crystal; space group; theory; remark; enthalpy of mixing ΔH_mix from the R3m end members MgCdSeTe and ZnCdSeTe [meV per atom]
monoclinic Cd₃ZnMg₂Se₃Te₃; Cm; r2SCAN+rVV10; doubtful: it includes the strain energy of another functional's geometry; 0.580